First-principles data

N vacancy with added 2 H near the interface of pseudomorphic Al0.25Ga0.75N on GaN(0001), 1.0 Å into the Al0.25Ga0.75N from interface 1, the Ga face, (0001), of GaN against Al0.25Ga0.75N
functional: DFT-HSE06
remark: one site in one model
total spin moment in charge state 0: 1 μ_B
Hirshfeld spin on the main spin-bearing atom, Ga, q = 0: 0.18 μ_B

W adatom on Hf(0001)
functional: DFT-PBEsol
remark: functionals disagree on its spin
d_min(adatom–Hf) at the saddle point of the lowest-energy hopping path: 2.53 Å
adatom z coordinate at the saddle point of the easiest hop, with the clean surface's topmost atom at z = 0: 1.78 Å
Hirshfeld spin moment (absolute value) of the diffusing adatom at the top of the lowest hopping barrier: 0.91 μ_B

B diffusion along the coincidence interface of Rh(111) with Ti-terminated TiN(111), matched at 16:13 surface cells, rotated by 13.9°, TiN strained by -0.4% and -0.4%
functional: RPBE
remark: the same calculation in r2SCAN missed its lab check; an idealized interface
B interstitial migration barrier along [-101]: 1.78 eV
B interstitial migration barrier along [1-21]: 1.78 eV

wurtzite ZnO (P63mc), Vac_O–Ag_Zn center, total magnetization (μB): 1 for q = 0, 0 for q = -1
functional: DFT-HSE06
remark: one charge is never the lowest (negative U); such values missed their lab check
lattice relaxation energy in charge state 0, starting from the relaxed structure of charge state -1: 0.76 eV
Huang–Rhys factor S for relaxation in charge state 0 from the geometry of charge state -1: 34
effective phonon energy ħΩ in charge state 0, along the 0/-1 configuration coordinate: 18 meV
lattice relaxation energy in charge state -1, starting from the relaxed structure of charge state 0: 0.81 eV
Huang–Rhys factor S for relaxation in charge state -1 from the geometry of charge state 0: 30
effective phonon energy ħΩ in charge state -1, along the 0/-1 configuration coordinate: 23 meV

the gas-phase dissociative electron attachment e⁻ + SbMe2(OSiMe3) → SbMe2⁻ + OSiMe3
functional: CCSD(T)//ωB97X-D3(BJ)
remark: not checked against measurements
0 K thermochemical limit for the reaction: 2.94 eV

4H-SiC (P63mc), Mg_Si–B_C center, 4H polytype, charge -1, on the C site with 4 Si at 1.89 Å and the Si site with 4 C at 1.89 to 1.90 Å, atom: B with 3 Si at 1.91 to 1.92 Å and 1 Mg at 2.31 Å, part of the defect
functional: DFT-r2SCAN
ground-state Bader charge of B: -2.04 e

CH3 adsorbed on Al-terminated RuAl(100) precovered with 1.9 chd per nm², 1.61 nm² cell, chd: 1,3-cyclohexadiene
functional: rev-vdW-DF2
remark: this method missed its lab check on clean surfaces
surface binding energy of the adsorbate, E_b (negative if bound): -2.38 eV

a-In-Ga-O (cation ratio In:Ga = 3:1), In atom (bonded to 4 O and 1 H; to 5 O without the defect; 1.89 Å from the defect) at an O vacancy holding one H (charge -1; as H on metal; the missing O was bonded to 3 In and 1 Ga; nearest metals In at 1.9 Å, In at 2.0 Å, Ga at 2.1 Å, In at 2.7 Å and Ga at 3.7 Å)
functional: DFT-r2SCAN
remark: not checked against measurements; a learned potential made the glass; it may ionize in a larger cell; metals trap two of the electrons, and in HSE06 such forms are almost never as stable as charge +1; without the cell's charged background, about 0.2 eV higher per unit of positive charge; with the core hole its sign may differ
initial-state indium 1s core-electron binding energy minus its mean value in the film without defects: 0.29 eV
change in the atom's initial-state In 1s binding energy on introducing the defect: 0.32 eV

oxidative addition Mo(CH2CHCHCH2)2(g) + H2(g) → MoH2(CH2CHCHCH2)2(g)
functional: ωB97M-V//ωB97X-D3(BJ)
remark: this method missed its lab check on transition metals' reaction enthalpies
ΔH_rxn at 298 K: -106.1 kJ/mol
Gibbs free energy change for the reaction at 100 °C and 1 bar: -51.9 kJ/mol
Gibbs free energy change for the reaction at 200 °C and 1 bar: -37.1 kJ/mol
Gibbs free energy change for the reaction at 300 °C and 1 bar: -22.2 kJ/mol
Gibbs free energy change for the reaction at 400 °C and 1 bar: -7.3 kJ/mol

hydroxylated rutile SnO2(110) at terminal and bridging OH coverages of 4.7 and 4.7 per nm², reaction O-ZnEt* + H2O → O-Zn(OH)* + C2H6 (co-reactant's ligand exchange; following O-H* + ZnEt2 → O-ZnEt* + C2H6; the grafted Zn is bonded to one O and one OH of the surface), surface cell area 1.29 nm²
functional: r²SCAN+rVV10
remark: not checked against measurements; other bonds change too; sensitive to the slab's thickness
energy of reaction between isolated reactants and isolated products: -0.94 eV
reaction energy to the adsorbed product state, referenced to the separated reactants, before desorption: -1.39 eV
desorption energy of the volatile product: 0.45 eV

a-Ga-Zn-O (cation ratio Ga:Zn = 1:5), Zn atom (bonded to 5 O; 3.06 Å from the defect) at interstitial H (charge -1; as a hydroxyl; nearest metals Zn at 2.3 Å, Zn at 2.3 Å, Zn at 2.4 Å, Zn at 2.6 Å and Zn at 2.9 Å)
functional: HSE06 on r²SCAN geometries
remark: such values missed their lab check; a learned potential made the glass; it may ionize in a larger cell; metals trap two of the electrons, and in HSE06 such forms are almost never as stable as charge +1; includes a lasting rearrangement of the glass; the sign means little, as η is near 1
⁶⁷Zn quadrupole coupling C_Q (eQV_zz/h): -8.8 MHz

interstitial O near the interfaces of ZrO2 on an interfacial SiO2 layer on Si(001), SiO2 on the top face of Si(001), in the amorphous SiO2 0.9 Å from interface 1, 2-fold Si-coordinated at charge +1, 2-fold at charge -2
functional: DFT-HSE06
remark: one site in one model; its rebonding leaves an atom further out short of a bond; the defect moves or rebonds away from this site; this method missed its lab check
isotropic part of the 29Si hyperfine tensor at the atom with the largest spin, charge state +1: -148.5 MHz

α-Al2O3 (R-3c), Cl on O's site next to Zn on Al's site, charge +1, spin 1/2, about C1 symmetry, nucleus: O with 4 Al at 1.88 to 2.05 Å, 2.39 Å from the atom with the most spin
functional: DFT-HSE06
p-orbital spin population in the atom's PAW sphere: 0.159 electrons

intermetallic Ni2Al3 (P-3m1), free-standing [10-10] nanowire (d = 0.47 nm), modeled as a periodic Al5Ni4 cell of 9 atoms
functional: RPBE on rescaled r²SCAN geometries
remark: partly reconstructed from the ideal cut; functionals differ widely on its moments; its moments gain little, and may vanish with more k-points
g(E_F), electronic density of states per atom at the Fermi level: 0.892 states/(eV atom)

one B atom on free-standing pristine monolayer 1H-WS2, where it lands
functional: r²SCAN+rVV10
remark: bonds of the sheet break open
distance to the membrane center plane: 1.62 Å
net Bader charge of boron: 1.10 e
site-projected magnetic moment of B inside its PAW sphere: 0.02 μ_B
nearest-neighbor distance from guest B to sheet S: 1.84 Å
nearest-neighbor distance from guest B to sheet W: 2.10 Å
maximum displacement of the membrane atoms: 0.50 Å

amorphous In-Ga-Zn oxide (In:Ga:Zn = 10:1:1), O atom (neighbours In at 2.12 Å (which has 6 O), In at 2.15 Å (5 O), In at 2.20 Å (6 O), In at 2.27 Å (5 O)), defect-free, quenched sample 7
functional: HSE06 ΔSCF on r²SCAN geometries
remark: not checked against measurements; a learned potential made the glass
O 1s core-level shift (CLS) from the mean O binding energy in the pristine film: -0.09 eV

amorphous-phase La2Hf2O7, reaction La-O + H2O → La-OH + H-O of one molecule with one La-O bond, for one 2.5 Å La–O bond giving a low product, where the attacked La has 7 O nearest neighbours and the leaving O has 2 Hf and 1 La at 105° and 108° to the bond
functional: PBE0-D3(BJ) on r²SCAN+rVV10 geometries
remark: barely checked against measurements; a learned potential made the glass; other bonds change too; probably about 0.2 eV too low, to judge by coupled cluster on molecules; the search is unsure in glasses with a metal; the attacked bond doesn't fully break; the energy may include a settling of the glass
energy of the transition state with respect to the separated reactants (free molecule and glass): -0.15 eV

SrTiO3 in the perovskite structure with 4 Ba and 4 Zr substituting for Sr and Ti, respectively, per 8 f.u., single quasirandom supercell, lattice fixed at its zero-stress parameters, P1 symmetry, a ≤ b ≤ c in pseudocubic notation, single-domain state at 0 K
functional: DFT-PBEsol
remark: the same calculation in r2SCAN+rVV10 missed its lab check; the cell is polar, so this may be a frozen ferroelectric's response; omits the quantum motion that keeps real SrTiO3 non-polar
minimum principal static relative permittivity: 57.7
second-largest eigenvalue of the total (electronic + ionic) dielectric tensor: 67.2
largest eigenvalue of the static dielectric tensor: 80.1

HfO2(-111) (monoclinic, hydroxylated, 2.3 terminal OH nm⁻² + 2.3 bridging OH nm⁻²), C atom (bonded to H and 2 C; one of 5 alike) of intact adsorbed SiPh(OMe)3, adsorbed at an areal density of 0.76/nm²
functional: r²SCAN ΔSCF on r²SCAN+rVV10 geometries
remark: not checked against measurements
core-level C 1s binding-energy shift (relative to C bonded to H and 2 C in gaseous SiPh(OMe)3, a mean over 5 such atoms): -0.76 eV
initial-state part of the C 1s shift (relative to C bonded to H and 2 C in gaseous SiPh(OMe)3, a mean over 5 such atoms): 0.10 eV
final-state (screening) part of the C 1s shift (relative to C bonded to H and 2 C in gaseous SiPh(OMe)3, a mean over 5 such atoms): -0.86 eV

adsorbed N2O on Me-amd-precovered (3.1 nm⁻²) Ru(0001), 1.59 nm² cell, Me-amd: N,N'-dimethylacetamidinate
functional: r²SCAN+rVV10//rev-vdW-DF2
remark: the same calculation in rev-vdW-DF2 missed its lab check on clean surfaces
surface binding energy of the adsorbate, E_b (negative if bound): -1.50 eV

alpha-quartz SiO2, Cu_i–C_O center, charge +2, spin 1/2, about C1 symmetry, nucleus: Cu with 2 O at 1.86 to 1.89 Å and 1 C at 2.11 Å, part of the defect, 2.11 Å from the atom with the most spin
functional: r²SCAN on HSE06 geometries
remark: transition-metal guests' couplings missed their lab check; may be spin-contaminated; the orbital term is left out, and may be large
anisotropic part (A∥ − A_iso)/2 of the ⁶³Cu hyperfine interaction: -79.2 MHz

cubic Y2O3 (Ia-3), N_O–Ge_Y center, lowest-energy configuration for each charge state
functional: DD-r²SCAN
remark: the supercell may bias an open shell's anisotropy; not checked against measurements
lowest principal value of the elastic dipole tensor for q = +1, E_F = E_VBM (positive = expansive): -11.1 eV
intermediate principal double-force moment of the defect (elastic dipole, positive = expansive), charge +1, Fermi level at the top of the valence band: -8.2 eV
largest principal value of the elastic dipole tensor in charge state +1 with the Fermi level at the VBM (positive for lattice expansion): -5.4 eV

bulk MgCl2 (R-3m), etch reaction MgCl2(s) + Htfac(g) → MgCl(tfac)(g) + HCl(g) (tfac = trifluoroacetylacetonate)
functional: ωB97M-V//r²SCAN+rVV10
remark: only r2SCAN+rVV10 has a lab check's verdict
net reaction energy per atom removed: 2.01 eV

a-Ga-Zn-O (cation ratio Ga:Zn = 1:1), Ga atom (bonded to 4 O; to 5 O without the defect; 2.10 Å from the defect) at an O vacancy holding one H (charge +1; as H on metal; the missing O was bonded to 1 Ga and 3 Zn; nearest metals Zn at 2.0 Å, Zn at 2.0 Å, Ga at 2.1 Å, Zn at 2.1 Å and Ga at 3.2 Å)
functional: DFT-r2SCAN
remark: not checked against measurements; a learned potential made the glass; without the cell's charged background, about 0.2 eV higher per unit of positive charge; with the core hole its sign may differ
initial-state gallium 1s core-electron binding energy minus its mean value in the film without defects: 0.00 eV
change in the atom's initial-state Ga 1s binding energy on introducing the defect: 0.27 eV

clean Al(111) surface, O atom (bonded to C and Si; O-C 1.44 Å, O-Si 1.61 Å; one of 2 alike) of intact adsorbed Si(OEt)4, adsorbed at an areal density of 0.91/nm²
functional: r²SCAN ΔSCF on r²SCAN+rVV10 geometries
remark: its lab check passed, but had no case like this; the hole is probably overscreened in this small cell
O 1s core-level binding energy relative to E_F (calibrated against one experimental peak): 533.62 eV

otherwise clean InN(11-20) surface, reaction OH* → O* + H* (decomposition of an adsorbed fragment; the group's H moves to a surface N atom that is three or more bonds from its site, and its O atom bonds to a surface In atom that is two bonds from its site) at two bonded surface atoms (In-OH and N-H), surface cell area 1.40 nm²
functional: transition-state theory on HSE06-D3(BJ)//r²SCAN+rVV10
remark: r2SCAN+rVV10 missed its lab check on barriers; the reference surface relaxed to a lower form
decadic logarithm of the kinetic constant for passing over the barrier, k in s⁻¹, at 400 °C: 6.4
decadic logarithm of the kinetic constant for passing over the barrier, k in s⁻¹, at 550 °C: 7.5
decadic logarithm of the kinetic constant for passing over the barrier, k in s⁻¹, at 700 °C: 8.2

gaseous GeOCl, name: chlorooxogermanium
functional: binary-encounter-Bethe (BEB) theory on G0W0 levels//ωB97X-D3(BJ)
remark: not checked against measurements
total electron impact ionisation cross-section at 100 eV: 7.91 Å²
total electron impact ionisation cross-section at 200 eV: 6.23 Å²
total electron impact ionisation cross-section at 500 eV: 3.63 Å²
total electron impact ionisation cross-section at 1000 eV: 2.19 Å²

perovskite-type BaZrO3 with 2 Ga on the Zr sublattice and 1 vacancy on the O sublattice per 8 formula units, lowest-total-energy arrangement found, relaxed lattice and positions, Amm2
functional: DD-PBE0 on r²SCAN+rVV10 geometries
remark: not checked against measurements; its symmetry isn't settled
theoretical energy gap: 4.70 eV

Sn segregated at the Σ9 (114)[1-10] symmetric tilt grain boundary in fcc Ir, one impurity atom per 1.25 nm²
functional: DFT-r2SCAN
remark: only its sign was checked against measurements; the parted cell's thin grains changed as it relaxed
Rice-Wang change in work of separation per solute atom, solute left in its as-cleaved position (negative if embrittling): -1.38 eV
change in work of separation per area, solute retained at the site exposed by cleavage: -0.18 J m⁻²

a-Ga-Zn-O (cation ratio Ga:Zn = 5:1), Ga atom (neighbours O at 1.87, 1.89, 1.99, 2.04 and 2.09 Å; nearest metal Ga at 2.80 Å; 2.22 Å from the defect) at an O vacancy holding two H (charge +1; as two H on metals; the missing O was bonded to 2 Ga and 1 Zn; nearest metals Ga at 1.8 Å, Ga at 2.2 Å, Zn at 2.3 Å, Ga at 2.9 Å and Ga at 3.2 Å)
functional: LAK on r²SCAN geometries
remark: a learned potential made the glass; the structure isn't a minimum in HSE06; this form is never the stable one in HSE06
s-projected atomic spin population (PAW sphere): -0.001 electrons
p-orbital spin population in the atom's PAW sphere: 0.000 electrons
d spin density integrated over the atom's PAW sphere: 0.000 electrons

wurtzite AlN, N_i–Ge_Al center, charge 0, Cs symmetry, local vibrational mode: the only one, an asymmetric N-N-Ge stretch
functional: DFT-r2SCAN
harmonic ¹⁴N → ¹⁵N isotope shift for the defect N atom: -22.7 cm⁻¹
Δω_harm (¹⁴N → ¹⁵N, one N at 1.48 Å from the defect N): -13.2 cm⁻¹

clean Ta(100) surface, recoil ejection of Ta from the surface, outward kick perpendicular to the surface on the top-layer Ta that is the highest atom, 9 Ta-Ta surface bonds, 0.87 nm² supercell at 0 K
functional: RPBE on r²SCAN geometries
remark: the same calculation in r2SCAN missed its lab check on differences between elements' cohesive energies
energy to remove a neutral Ta atom to infinity without relaxation: 8.28 eV